{"formula": "HfO2/SiO2 on Si(001)", "case": "O vacancy (charge 0; 0.9 Å into the amorphous SiO2 from the Si/SiO2 interface at the channel's lower face; nearest its centre are Si at 1.3 Å, Si at 1.4 Å and O at 2.3 Å) in a stack", "xc": "PBEsol on HSE06 geometries", "remark": "atoms' shifts narrowly missed their lab check; one small model of the interface", "defect-induced initial-state Si 2p core-level shift for one atom 1.3 Å from the defect center [eV]": -0.10, "defect-induced initial-state Si 2p core-level shift for one atom 1.4 Å from the defect center [eV]": -0.04, "defect-induced initial-state O 1s core-level shift for one atom 2.3 Å from the defect center [eV]": 0.11, "defect-induced initial-state O 1s core-level shift for one atom 2.5 Å from the defect center [eV]": 0.06, "defect-induced initial-state O 1s core-level shift for one atom 2.6 Å from the defect center [eV]": -0.04, "defect-induced initial-state O 1s core-level shift for one atom 2.7 Å from the defect center [eV]": 0.03}
{"formula": "polar orthorhombic HfO₂ (space group Pca2₁)", "case": "(001) film, ε_biax = +2%, homogeneous ferroelectric switching, layer-swapping path (polar to spacer, spacer to polar)", "xc": "GGA-PBEsol", "remark": "the same calculation in r2SCAN+rVV10 missed its lab check; real films switch at far lower fields", "intrinsic E_c from the steepest slope of the path (forward) [MV/cm]": 46.1, "backward intrinsic coercive field (maximum-slope estimate from the switching path) [MV/cm]": 25.3}
{"formula": "interstitial O at the coincidence interface of B20 CoSi(001) with Ru(0001)", "case": "area per solute 0.96 nm², surface cell ratio 5:15, relative rotation 11.6°, residual Ru strain 2.5% / -1.4%", "xc": "RPBE", "remark": "the same calculation in r2SCAN missed its lab check; an idealized interface, with no sites tried inside the Ru; the interface was relaxed in a higher electronic state; the host has moments that may be an artifact; the conductor would break within itself first", "Rice-Wang ΔW_sep per solute, solute retained on the cleaved CoSi surface (< 0 embrittling) [eV]": -2.18}
{"formula": "polar orthorhombic (Pca21) ZrO₂ with Ca on 3.12% of the cation sites and compensating vacancies on 1.56% of the O sites", "case": "(111) layer under equibiaxial strain of +1%, one Zr₃₁CaO₆₃ special quasi-random cell, domain-wall-free switching through Pbcm with oxygen displaced across the cation layers", "xc": "GGA-PBEsol", "remark": "the same calculation in r2SCAN+rVV10 missed its lab check; real films switch at far lower fields", "intrinsic E_c from the steepest slope of the path (forward) [MV/cm]": 16.2, "backward intrinsic coercive field (maximum-slope estimate from the switching path) [MV/cm]": 15.1}
{"formula": "fcc Cu asymmetric Σ75 grain boundary (3 -4 0)/(2 -11 10) (52.2°) with interstitial S", "case": "site ranked 9 of 62 by stability with a machine-learned interatomic potential (1 = most stable), 1.04 solute atoms/nm²", "xc": "r²SCAN", "remark": "the solute changed the boundary's structure", "minimum S-Cu distance [Å]": 2.30, "sulfur solute charge by Bader partitioning [e]": -0.76, "Voronoi polyhedron volume of the S impurity [Å^3]": 12.5}
{"formula": "Pd₂Nb", "sg": "Immm, No. 71", "case": "structure optimized with r2SCAN, axes chosen so that c > b > a", "xc": "r2SCAN+SOC", "Sharvin conductance per unit area through the (111) plane [×10¹⁵ S/m²]": 1.01}
{"formula": "a-HfO₂/a-Al₂O₃ stack", "case": "O atom (bonded to 2 Al at 1.75 to 1.77 Å with an angle of 110°; 4.8 Å into the amorphous Al2O3 from the interface) in a stack", "xc": "r2SCAN ΔSCF on HSE06 geometries", "remark": "atoms' shifts narrowly missed their lab check; one small model of the interface; the band offset between the layers probably has the wrong sign", "ΔE_B(O 1s) referenced to the average line position inside the a-HfO₂ layer [eV]": 0.38}
{"formula": "an isolated pair of neutral Ar and Te atoms", "case": "lowest electronic state found, relative to the separate atoms", "xc": "scalar-relativistic Hartree-Fock", "remark": "not checked against measurements", "pair interaction energy at an interatomic distance of 3.25 Å [eV]": 0.220, "pair interaction energy at an interatomic distance of 3.5 Å [eV]": 0.105}
{"formula": "a-InGaZnO (In:Ga:Zn = 1:3:6)", "case": "O vacancy (charge +1; the missing O was bonded to 1 In, 1 Ga and 2 Zn; nearest metals Zn at 1.8 Å, Zn at 1.9 Å, Ga at 2.3 Å, In at 2.5 Å and Zn at 2.8 Å)", "xc": "LAK on r2SCAN geometries", "remark": "not checked against measurements; a learned potential made the glass; this form is never the stable one in HSE06", "rms EPR linewidth ΔB_rms (whole pattern, In, Ga and H hyperfine structure) [mT]": 2.7, "standard deviation of the complete electron paramagnetic resonance line shape from hyperfine coupling to all indium, gallium and hydrogen nuclei but the single largest contributor [mT]": 2.0, "PR_spin (fraction of cell, ≈150 atoms)": 0.063}
{"formula": "Sc adatom on porous free-standing graphene lacking one six-atom ring, with 6 in-plane O atoms taking the place of the rim atoms", "case": "in its adsorbed configuration", "xc": "r2SCAN+rVV10", "Bader effective charge of Sc, positive for electron loss [e]": 1.06, "shortest Sc-O distance [Å]": 2.40}
{"formula": "CH₃CH₂CH₂CH₃ on the Al-terminated (001) surface of θ-phase CuAl₂", "xc": "detailed balance with unit sticking on r2SCAN+rVV10//rev-vdW-DF2", "remark": "the same calculation in rev-vdW-DF2 missed its lab check on binding energies", "log10 of the rate constant for desorption in s⁻¹ at 200 °C": 12.1, "log10 of the rate constant for desorption in s⁻¹ at 300 °C": 12.6, "log10 of the rate constant for desorption in s⁻¹ at 400 °C": 12.9}
{"formula": "the gas-phase dissociative electron attachment e⁻ + ZrF → Zr + F⁻", "xc": "ωB97M-V//ωB97X-D3(BJ)", "remark": "not checked against measurements; a ground state's spin is unsure; an atom's spin-orbit lowering may be too small", "thermochemical threshold at 0 K [eV]": 3.02}
{"formula": "V3B4", "sg": "Immm", "case": "(101) top surface, current along [010], single crystal with fully diffuse surfaces", "xc": "r2SCAN + a Boltzmann size-effect model", "remark": "not checked against measurements; its bulk resistivity comes from a calculation that missed its lab check", "295 K resistivity of a 5 nm-thick film [uOhm cm]": 23.6, "295 K resistivity of a 10 nm-thick film [uOhm cm]": 17.5, "295 K resistivity of a 20 nm-thick film [uOhm cm]": 14.2}
{"formula": "α-quartz SiO₂", "case": "F–F defect pair (F_O–F_O), charge -1, spin 1/2, about C1 symmetry, nucleus: F with 1 Si at 1.65 Å, part of the defect, 1.65 Å from the atom with the most spin", "xc": "HSE06", "remark": "this charge is never the stable one", "integrated spin magnetization in the atom's Voronoi volume [electrons]": 0.032, "p-projected spin magnetization within the atom's PAW sphere [electrons]": 0.012}
{"formula": "amorphous In-Zn oxide (In:Zn = 1:1)", "case": "In atom (bonded to 5 O at 2.02 to 2.30 Å) (the higher in coupling of 2 such), defect-free, quenched sample 1", "xc": "LAK on r2SCAN geometries", "remark": "such values missed their lab check, which had only other elements; a learned potential made the glass", "C_Q(¹¹⁵In) [MHz]": -179}
{"formula": "wurtzite Zn0.67Mg0.33O with La on 8.33% of the cation sites and compensating vacancies on 4.17% of the cation sites", "case": "stress-free, one quasi-random Zn26Mg16La4O48 cell", "xc": "HSE06", "remark": "this method missed its lab check", "theoretical electronic band gap (counting any defect levels) [eV]": 3.2}
{"formula": "amorphous InGaZnO4 of low density (5.53 g/cm³)", "case": "In atom (neighbours O at 2.04, 2.15, 2.22 and 2.35 Å; H at 1.72 Å; nearest metal Ga at 3.29 Å; 1.72 Å from the defect) at interstitial H (charge -1; as H on metal; nearest metals In at 1.7 Å, Zn at 2.7 Å, In at 2.7 Å, Zn at 3.9 Å and Ga at 3.9 Å)", "xc": "LAK on r2SCAN geometries", "remark": "such values missed their lab check, which had only other elements; a learned potential made the glass; usually not the lowest form at this charge; includes a lasting rearrangement of the glass", "C_Q(¹¹⁵In) [MHz]": -477, "asymmetry parameter of the nuclear quadrupole interaction": 0.10}
{"formula": "the reaction Si2H6* → 2 SiH3* on Mo(110) precovered with 5.3 Cl per nm²", "case": "1.12 nm² cell", "xc": "rev-vdW-DF2", "remark": "not checked against measurements; an adsorbate has partly split; it may split as it lands; the layer rearranges into a higher form than its reference, and a lower one may exist", "reaction energy for separately adsorbed reactants and products [eV]": -0.62}
{"formula": "ordered In₀.₇₅Al₀.₂₅As", "sg": "P-43m, No. 215", "case": "Ta in an interstitial position, ordered alloy", "xc": "DD-RSH-CAM", "remark": "this charge state isn't settled", "d_min(Ta–Al), q = +1 [Å]": 2.79}
{"formula": "isolated neutral Tc–Ir diatomic system", "case": "technetium projectile, iridium target at rest, energies in the laboratory system, classical scattering by the repulsive branch of the lowest state identified", "xc": "scalar-relativistic r2SCAN", "remark": "not checked against measurements", "nuclear stopping cross-section ε_n at an incident energy of 151 eV [eV Å²]": 325, "nuclear stopping cross-section ε_n at an incident energy of 453 eV [eV Å²]": 668, "nuclear stopping cross-section ε_n at an incident energy of 1509 eV [eV Å²]": 1340, "nuclear stopping cross-section ε_n at an incident energy of 4528 eV [eV Å²]": 2260}
{"formula": "initially bare W(110), then modified (added H: 14.2 per nm²)", "case": "recoil ejection of W from the surface, kick along the outward normal to the W atom, which has 10 W-W and 3 W-H bonds to the surface and lies 1.10 Å below the highest atom, 0.85 nm² cell at 0 K, one trajectory after a recoil of 11.39 eV", "xc": "r2SCAN molecular dynamics", "potential energy change at 170.9 fs [eV]": 9.98, "potential energy change at 227.29 fs [eV]": 9.96, "potential energy change at 296.69 fs [eV]": 9.90}
{"formula": "C₂H₂ on the mixed nickel/silicon-terminated NiSi (111) surface", "xc": "optB88-vdW//rev-vdW-DF2", "remark": "the same calculation in rev-vdW-DF2 missed its lab check", "adsorption energy E_ads (negative = bound) [eV]": -2.72, "formation energy relative to CH₄(g) and H₂(g) [eV]": 1.71}
{"formula": "Ge", "sg": "Fd-3m, No. 227", "case": "interstitial fluorine atom at a 30° Shockley partial dislocation, Burgers vector 1/6⟨112⟩, line along ⟨110⟩, glide plane (111), core structure: glide set, with its core atoms paired along the line, one defect per 16.1 Å of line", "xc": "dielectric-dependent r2SCAN hybrid on r2SCAN geometries", "remark": "the same calculation in r2SCAN missed its lab check in Si; an electronic state is unsure", "defect–dislocation binding energy for q = -1, positive for attraction [eV]": 0.76}
{"formula": "Si0.5Ge0.5(100)-(2×1), with one H on each dimer atom", "case": "etch step (*Ge)(*GeH)(*Si)Si(OH) + H2O(g) → (*GeH)(*Si)Si(OH)2 + *GeH (H2O breaking the Si-Ge back bond), at the Si that starts bonded to O at 1.66, Si at 2.36, Ge at 2.40 and Ge at 2.47 Å, whose 2.40 Å bond breaks, 1.22 nm² cell", "xc": "r2SCAN+rVV10", "remark": "its k-points omit Γ, so the gap may be too wide; one random arrangement of the alloy", "highest occupied orbital energy of the initial slab on the absolute vacuum scale [eV]": -4.92, "E_LUMO (slab, before reaction, vs. vacuum) [eV]": -3.29}
{"formula": "gas-phase dissociative electron attachment e⁻ + GaH3(SMe2) → GaH3⁻ + Me2S", "xc": "PBE0-D3(BJ)//ωB97X-D3(BJ)", "remark": "not checked against measurements", "thermochemical threshold at 0 K [eV]": 0.43}
{"formula": "clean (0001)-oriented β-Si₃N₄ surface", "case": "etch step *NH + HCl(g) → Cl (on 1 Si) + *NH-H (HCl splitting its H-Cl bond; once the site has reacted with 1 HCl), periodic slab with a lateral area of 1.50 nm²", "xc": "r2SCAN+rVV10", "remark": "not checked against measurements; no saddle was found; the surface is metastable, as it has a lower form", "energy barrier measured from the path's initial state [eV]": 0.00}
{"formula": "InCl₃ on fluorinated α-Al₂O₃(0001), bridging F density 15.3 × 10¹⁴ cm⁻²", "case": "0.73 intact molecules per nm²", "xc": "rev-vdW-DF2//r2SCAN+rVV10", "remark": "not checked against measurements; counts from the monomer, though the vapour can be largely dimers", "adsorption energy (negative if bound) [eV]": -0.36}
{"formula": "the reaction C2H5* → C2H4* + H* on Ir(211)", "xc": "harmonic transition-state theory on optB88-vdW//rev-vdW-DF2", "remark": "the same calculation in rev-vdW-DF2 missed its lab check on barriers", "log10 k_fwd (s⁻¹) at 200 °C": 10.0, "log10 k_fwd (s⁻¹) at 300 °C": 10.6, "log10 k_fwd (s⁻¹) at 400 °C": 11.0, "300 °C reverse rate constant per site at unit coverages, log10(k/s⁻¹)": 4.3}
{"formula": "anatase-type TiO₂ with Ti-site co-doping by 1 Al and 1 Sb per 16 formula units", "case": "lowest arrangement found, stress-free, space group Pmm2, the ideal anatase cell's axes a ≤ b, single domain at 0 K and fixed strain", "xc": "r2SCAN+rVV10 with PBEsol's Born charges and ε∞", "remark": "this method missed its lab check", "mean static dielectric constant ε_0": 38.2, "static dielectric constant ε_0 in the a direction": 44.8, "static permittivity in the b direction": 47.0, "static dielectric constant along c": 22.9}
{"formula": "bare Si(100), with buckled dimers (p(2×2))", "case": "Si atom (in C6H15O3Si; bonded to H and 3 O) of reacted Si(OEt)4 (split into C6H15O3Si (on Si) and C2H5O (on Si)), coverage 0.85 per nm²", "xc": "PBEsol ΔSCF on r2SCAN+rVV10 geometries", "remark": "its lab check passed, but had no case like this; other products may be lower", "Si 2p3/2 core-electron binding energy (CEBE) from the adsorbate-free substrate's vacuum level on a scale anchored to one measured line [eV]": 107.91, "ΔBE(Si 2p3/2) vs. the substrate peak [eV]": 3.57}
{"formula": "Ru", "sg": "Fm-3m, No. 225", "case": "Pb_Ru at the (111) intrinsic stacking fault", "xc": "r2SCAN (VASP)", "Bader charge of Pb at the site nearest the fault plane [e]": 0.4, "distance from Pb on the site closest to the fault plane to its nearest Ru neighbor [Å]": 2.744, "off-center displacement of Pb at the site closest to the fault plane [Å]": 0.08, "Q_Bader(Pb), far from the fault [e]": 0.3, "minimum Pb–Ru distance far from the fault plane [Å]": 2.786, "Pb off-site displacement (far from the fault plane) [Å]": 0.00}
{"formula": "Rh", "sg": "Fm-3m", "case": "in shear on (110) along [001], other stresses relaxed", "xc": "r²SCAN", "remark": "run without spin, though a magnetic state lies lower at the highest stress", "lowest phonon frequency on a small supercell's q-grid at shear strain γ = 7% (zone-center acoustic modes omitted, negative for an unstable mode) [THz]": 2.85, "lowest phonon frequency on a small supercell's q-grid at shear strain γ = 10.5% (zone-center acoustic modes omitted, negative for an unstable mode) [THz]": 1.75}